When orthorhombic ordered Mg0.5Cd0.5Se [Amm2, no. 38] is calculated with PET-OMat-S (machine-learned potential), the relative energy vs. I-42d ordering is 1.393 meV atom⁻¹.
We ran DFT-HSE06 on orthorhombic ZnSiP2 [Ama2, no. 40] (remark: doubtful: it includes the strain energy of another functional's geometry) and found that its relative energy vs. I-42d ordering is 77.06 meV atom⁻¹.